DFT results

We ran r²SCAN with HSE06 band edges on K on Ba's site in Ba4PtTi2O10 [Cmce] (site 8f at 0 0.23 0.1) (remark: further charges may be stable) and found that its unpaired electrons (charge 0) is 1 and its unpaired electrons (charge -1) is 0.00.